First-principles data

r²SCAN+rVV10//rev-vdW-DF2 gives the reaction SiH3N(CH3)2* → N(CH3)2* + SiH3* on Si-terminated C54-TiSi2(111) precovered with 8.8 Si per nm² (surface cell area 1.36 nm²) (remark: the same calculation in rev-vdW-DF2 missed its lab check on clean surfaces' barriers) a transition-state energy relative to the adsorbed reactant of 0.61 eV, a reverse activation barrier from the separately adsorbed products of 0.90 eV and a transition-state energy relative to the gas-phase reactant of -0.37 eV.